the surface reaction cyclo[C(CCH)CCHCHCHCH](ads) → cyclo[CCCHCHCHCH](ads) + CHC(ads) on Ru(10-15) was studied in optB88-vdW//rev-vdW-DF2 (remark: not checked against measurements), where its reaction energy with each species adsorbed separately equals -0.08 eV.

Within RPBE//rev-vdW-DF2, the reaction C2H4* → CH2CH* + H* on Si-terminated hexagonal MoSi2(10-11) (remark: not checked against measurements) is found to have a reaction energy with each species adsorbed separately of 0.43 eV.

The reaction O-Co(C5H5)* + H2O → O-Co(OH)* + CpH (co-reactant's ligand exchange; following O-H* + CoCp2 → O-Co(C5H5)* + CpH; the grafted Co is bonded to one O and one OH of the surface) on α-cristobalite SiO2(101) terminated by 4.9 non-geminal single silanol groups per nm² (1.63 nm² surface cell) was studied in RPBE//r2SCAN+rVV10 (remark: not checked against measurements; the reference surface isn't in its lowest form; the reference surface relaxed to a lower form), where its energy of reaction between isolated reactants and isolated products equals 0.56 eV, its reaction energy ΔE, separated reactants → separated products, at the most favorable site found equals 0.45 eV, its reaction energy ΔE, separated reactants → adsorbed products (before desorption) equals 0.25 eV and its energy of desorption of the gaseous product equals 0.32 eV.

Within rev-vdW-DF2, the CHC(C)O + O → CC(C)O + OH reaction with all species adsorbed on Mo(321) (remark: not checked against measurements) is found to have a reaction energy with each species adsorbed separately of 0.76 eV.

Within rev-vdW-DF2//r2SCAN+rVV10, the reaction HfCp2Me2 → Hf(C5H5)2Me* + Me* (HfCp2Me2 = bis(cyclopentadienyl)dimethylhafnium) at a full inhibitor layer of pyridine (bound by pyridine → C5H4N* + ½ H2; 4.7 per nm²) on clean tungsten (110) surface (1.48 nm² supercell) (remark: not checked against measurements; the reference layer relaxed to a lower form) is found to have a ΔE_rxn (separated reactants → adsorbed products) of 0.88 eV.

the reaction CH2CNCH* + O* → CHCNCH* + OH* on Ir(111) was studied in r2SCAN+rVV10//rev-vdW-DF2 (remark: not checked against measurements), where its reaction energy with each species adsorbed separately equals -0.06 eV.

AlH2I* dissociation to AlH2* + I* on the RhAl(110) surface exposing both Al and Rh was studied in rev-vdW-DF2 (remark: this method puts whole depositions too far uphill; a bond is so stretched that an adsorbate may be little more than its pieces), where its reaction energy with each species adsorbed separately equals -0.21 eV.

Within RPBE//rev-vdW-DF2, the reaction CH2* → CH* + H* on Si-terminated ZrSi2(021) (axes c < a < b) (remark: not checked against measurements) is found to have a reaction energy with each species adsorbed separately of -0.29 eV.

Within rev-vdW-DF2, scission of SiCl2I* into SiCl2* and I* on the (011) face of IrSi terminated by Si (axes b < a < c) (remark: not checked against measurements) is found to have a reaction energy with each species adsorbed separately of -0.63 eV.

Within rev-vdW-DF2, the CHCO* fragmentation step giving CH* + CO* on an Rh(111) slab (remark: not checked against measurements) is found to have a reaction energy with each species adsorbed separately of -1.19 eV.

The etch step *OH + *OH → *O + H2O(g) (H2O forming from OH and a neighbouring OH; once the site has reacted with 2 HCl) on clean surface of amorphous HfO2 (1.19 nm² surface cell) was studied in RPBE//r2SCAN+rVV10 (remark: not checked against measurements; one patch of a glass that a learned potential made; other bonds change too; the initial surface may have a lower form), where its reaction energy to separated products at the most favorable site found equals 0.56 eV.

Within ωB97M-V//r2SCAN+rVV10, the reaction Ru(C5H5)* + H2 → RuH* + CpH on amorphous Si3N4 with 4.3 NH2 and 4.3 NH per nm², carrying the product of N-H* + RuCp2 → N-Ru(C5H5)* + CpH (1.16 nm² supercell) (remark: not checked against measurements; its edge-sharing tetrahedra may be unusually reactive; one patch of a glass that a learned potential made; the reference surface relaxed to a lower form; the slab has a lower form; the surface rearranged as it relaxed) is found to have a ΔE, separated reactants → separated products of 2.86 eV.

Within r2SCAN+rVV10, the etch step (*Si)2SiCl2 + HCl(g) → (*Si)SiCl3 + *SiH (HCl breaking the Si-Si back bond; once the site has reacted with 1 HCl) on mono-H-terminated Si(100)-(2×1) (one H bonded to each dimer atom) (1.18 nm² surface cell) (remark: not checked against measurements; other bonds change too) is found to have a reaction energy from the separated reactants to the product of 0.97 eV.

Within RPBE//r2SCAN+rVV10, the reaction CH3* + H* → CH4(g) (recombinative desorption) at two neighbouring top atoms (Ga-CH3 and Ga-H) on otherwise H-covered GaN(0001), with one In atom in the nearest like top site that isn't bonded to the site (H on three top atoms in four, 1.05 nm² cell) (remark: not checked against measurements) is found to have a reaction energy to the separated products of 1.41 eV, a ΔE_rxn (adsorbed products, before desorption) of 1.67 eV and an energy of desorption of the gaseous product of -0.26 eV.

*H2O + *Cl → *HCl + *OH over Mo/N-terminated β-phase Mo2N(001) was studied in optB88-vdW//rev-vdW-DF2 (remark: not checked against measurements), where its reaction energy with each species adsorbed separately equals 1.31 eV.

the reaction TiCp(NH)Cl* → Ti(HCl)CpN* on N/Ti-terminated TiN(100) was studied in r2SCAN+rVV10//rev-vdW-DF2 (remark: this method puts whole depositions too far uphill), where its reaction energy with each species adsorbed separately equals 6.94 eV.

The etch step *AlF + HCl(g) → *AlF-Cl + H (on 1 O) (HCl splitting its H-Cl bond) on amorphous Al2O3 with 7.2 F per nm² (at a site with one Al that starts bonded to F at 1.78, O at 1.80, O at 1.88, O at 1.88 and O at 1.88 Å, 1.11 nm² cell) was studied in r2SCAN+rVV10 (remark: not checked against measurements; a surface atom is also pulled from its site; one patch of a glass that a learned potential made; one site of one small amorphous model; the surface is metastable, as it has a lower form), where its reaction energy from separated reactants to product equals -1.15 eV.

The reaction Hf(NMe2)4 → C8H23HfN4* + H* (by C-H scission; Hf(NMe2)4 = tetrakis(dimethylamido)hafnium) at a full inhibitor layer of pyridine (bound by pyridine → C5H4N* + H*; 3.8 per nm²), less one molecule per cell, on bare C54-TiSi2(001) (1.57 nm² cell) was studied in r2SCAN+rVV10 (remark: not checked against measurements; the slab has a lower form), where its ΔE_rxn (separated reactants → adsorbed products) equals -0.15 eV.

the reaction Ti(CH3)Cl2(a) → Ti(CH3)Cl(a) + Cl(a) on Al-terminated γ-TiAl(110) was studied in RPBE//rev-vdW-DF2 (remark: this method puts whole depositions too far uphill; may include the slab's own magnetism), where its reaction energy with each species adsorbed separately equals 0.28 eV.

Within optB88-vdW//rev-vdW-DF2, the reaction Al(CH3CH(CH2)CH3)3Cl* → Al(CH3CH(CH2)CH3)3* + Cl* on Al/Sc-terminated Al3Sc(111) (remark: this method puts whole depositions too far uphill) is found to have a reaction energy with each species adsorbed separately of -0.30 eV.